DFT results

compound & symmetry & system & theory & remark & result & experimental value \\
\hline
LaYCN2O2 & P3m1 & - & r2SCAN & - & lowest zone-center optical phonon frequency (negative if imaginary) 104.5 cm⁻¹; average high-frequency dielectric constant 3.903; directionally averaged long-wavelength refractive index 1.976; birefringence n$_{∥}$ − n$_{⊥}$ relative to the optic axis 0.289 & - \\
CdZnSSe & P3m1 & - & PBEsol & - & lowest zone-center optical phonon frequency (negative if imaginary) 24.91 cm⁻¹ & - \\
AlNbO4 & F-43m & - & HSE06 & - & lowest zone-center optical phonon frequency (negative if imaginary) 56.65 cm⁻¹ & - \\
NbIrZn & P$\bar{6}$m2 & - & PBEsol & - & lowest zone-center optical phonon frequency (negative if imaginary) 59.85 cm⁻¹ & - \\
MoP & Cmcm & - & PET-MAD-S 1.6 (machine-learned potential) & - & lowest zone-center optical phonon frequency (negative if imaginary) 75.02 cm⁻¹ & - \\
ordered Mg$_{0.5}$Zn$_{0.5}$Se & P3m1 & - & PBEsol & - & lowest zone-center optical phonon frequency (negative if imaginary) 49.43 cm⁻¹; average high-frequency dielectric constant 5.971; lattice thermal conductivity (κ$_{xx}$ + κ$_{yy}$ + κ$_{zz}$)/3 at 300 K 10.78 W/m·K; lattice thermal conductivity perpendicular to the c axis at 300 K 11.35 W/m·K; lattice thermal conductivity in the c direction at 300 K 9.634 W/m·K; mean κ$_{lat}$ of the monoisotopic crystal at T = 300 K 11.35 W/m·K & - \\
AuLi & I4$_{1}$/amd & - & PET-MAD-S 1.6 (machine-learned potential) & - & lowest zone-center optical phonon frequency (negative if imaginary) 77.62 cm⁻¹ & - \\
Ge$_{7}$S$_{3}$Se$_{4}$ & R3m & - & PBEsol & - & lowest zone-center optical phonon frequency (negative if imaginary) 36.72 cm⁻¹; lattice thermal conductivity (κ$_{xx}$ + κ$_{yy}$ + κ$_{zz}$)/3 at 300 K 1.652 W/m·K; lattice thermal conductivity perpendicular to the c axis at 300 K 1.783 W/m·K; lattice thermal conductivity in the c direction at 300 K 1.390 W/m·K; mean κ$_{lat}$ of the monoisotopic crystal at T = 300 K 1.662 W/m·K & - \\
Ga3Al2N4P & R3m & - & SevenNet-l3i5 (machine-learned potential) & - & lowest zone-center optical phonon frequency (negative if imaginary) 48.24 cm⁻¹ & - \\
Ba$_{3}$Sc$_{2}$Cu$_{2}$O$_{5}$S$_{2}$ & I4/mmm & - & SevenNet-0 (machine-learned potential) & - & lowest zone-center optical phonon frequency (negative if imaginary) 39.21 cm⁻¹ & - \\
InP & P4$_{2}$/mnm & - & PBEsol & - & lowest zone-center optical phonon frequency (negative if imaginary) 18.88 cm⁻¹; lattice thermal conductivity (κ$_{xx}$ + κ$_{yy}$ + κ$_{zz}$)/3 at 300 K 22.43 W/m·K; lattice thermal conductivity perpendicular to the c axis at 300 K 20.13 W/m·K; lattice thermal conductivity in the c direction at 300 K 27.02 W/m·K; mean κ$_{lat}$ of the monoisotopic crystal at T = 300 K 22.51 W/m·K & InP (phase not stated): thermal conductivity 0.68 W/(cm K) (polycrystal, 298 K, n-type, n = 6.3e16 cm-3 at 77 K); InP (zincblende, F-43m): thermal conductivity 68 W/(m K) (298 K) \\
Ti$_{2}$VSi$_{2}$ & P4/mbm & - & MACE-MPA-0 (machine-learned potential) & - & lowest zone-center optical phonon frequency (negative if imaginary) 120.3 cm⁻¹ & - \\
Cd$_{2}$Hg$_{2}$ZnS$_{5}$ & R3m & - & Stillinger-Weber (force field) & - & lowest zone-center optical phonon frequency (negative if imaginary) 39.46 cm⁻¹ & - \\
Ga$_{4}$B$_{2}$As$_{3}$Sb$_{3}$ & P3m1 & - & PBEsol & doubtful: differences from other cells or methods may come from unequal k-meshes, smearings or other settings & lowest zone-center optical phonon frequency (negative if imaginary) 31.07 cm⁻¹ & - \\
ordered VSi$_{0.75}$Ge$_{0.25}$ & R3 & - & r2SCAN & - & lowest zone-center optical phonon frequency (negative if imaginary) 143.2 cm⁻¹ & - \\
In$_{3}$Ga$_{3}$Sb$_{2}$P$_{4}$ & Cm & (001)-plane biaxial strain: +1.6%, cell clamped out of plane & CHGNet 0.3.0+D3(BJ) (machine-learned potential) & - & lowest zone-center optical phonon frequency (negative if imaginary) 20.07 cm⁻¹ & - \\